{"formula": "vanadium tantalum niobium carbide (VTaNbC3)", "sg": "#2", "case": "neutral missing Ta atom, 24 atoms per supercell", "xc": "PBEsol", "DOS within ~0.4 eV of E_F [states/eV per atom]": 0.355}
{"formula": "Zr6PtGa2 intermetallic", "sg": "#189", "case": "neutral Pt on the Ga site, 27 atoms per supercell", "xc": "PBE", "DOS within ~0.4 eV of E_F [states/eV per atom]": 1.105}
{"formula": "hafnium tantalum carbide (Hf2TaC3)", "sg": "#71", "xc": "PBE", "DOS within ~0.4 eV of E_F [states/eV per atom]": 0.224, "ħω_p (directional average) [eV]": 5.556, "directionally averaged resistivity–mean free path product [10⁻¹⁶ Ω m²]": 12.61, "E_mix (ref. TaC and HfC, both Fm-3m) [meV per atom]": -37.27}
{"formula": "Pb2Ge2Se2STe3", "sg": "#8", "xc": "LDA", "DOS within ~0.4 eV of E_F [states/eV per atom]": 0.495}
{"formula": "Cr3TaCN3", "sg": "P3m1", "case": "Si substituting for C, 1 in 4", "xc": "LDA", "DOS within ~0.4 eV of E_F [states/eV per atom]": 0.478}
{"formula": "C15 Laves phase Pd2Ba", "sg": "#227", "case": "Ag at the Pd position, on 1 of 16 sublattice sites", "xc": "SCAN", "remark": "doubtful", "DOS within ~0.4 eV of E_F [states/eV per atom]": 0.301}
{"formula": "indium aluminum phosphide (In2AlP3)", "sg": "#164", "case": "neutral missing P atom (next to 6 In), 24 atoms per supercell", "xc": "revTPSS", "DOS within ~0.4 eV of E_F [states/eV per atom]": 0.293}
{"formula": "Ge7C", "sg": "#156", "case": "Si at the Ge position (site 5 of 7), on 1 of 28 sublattice sites", "xc": "PBEsol", "DOS within ~0.4 eV of E_F [states/eV per atom]": 0.140}
{"formula": "ordered Sn0.25Ge0.625Si0.125", "sg": "#160", "case": "neutral missing Si atom, 32 atoms per supercell", "xc": "PBEsol", "DOS within ~0.4 eV of E_F [states/eV per atom]": 0.202}
{"formula": "tantalum rhodium telluride (TaRhTe4)", "sg": "#31", "xc": "r2SCAN+D3(BJ)", "DOS within ~0.4 eV of E_F [states/eV per atom]": 0.246}
{"formula": "HfTi4N5", "sg": "R-3m", "case": "Na substituting for Hf, 1 in 4", "xc": "PBEsol", "DOS within ~0.4 eV of E_F [states/eV per atom]": 0.366}
{"formula": "hafnium tungsten nitride (HfWN2)", "sg": "#187", "case": "C at the N position, on 1 of 18 sublattice sites", "xc": "PBE", "DOS within ~0.4 eV of E_F [states/eV per atom]": 0.144}
{"formula": "hafnium zirconium tantalum nitride (Hf2Zr3TaN6)", "sg": "#156", "xc": "AM05", "DOS within ~0.4 eV of E_F [states/eV per atom]": 0.283}
{"formula": "platinum telluride (PtTe2)", "sg": "#164", "case": "As at the Te position, on 1 of 18 sublattice sites", "xc": "optB88-vdW", "DOS within ~0.4 eV of E_F [states/eV per atom]": 0.357}
{"formula": "niobium vanadium titanium nitride (Nb2VTiN4)", "sg": "#164", "case": "neutral Nb on the vanadium site, 32 atoms per supercell", "xc": "PBE", "DOS within ~0.4 eV of E_F [states/eV per atom]": 0.510}
{"formula": "chromium selenide (Cr2Se3)", "sg": "#148", "xc": "PBEsol", "remark": "doubtful: the average over energy may be far from the value at the Fermi level itself, and can even change the other way", "DOS within ~0.4 eV of E_F [states/eV per atom]": 0.317}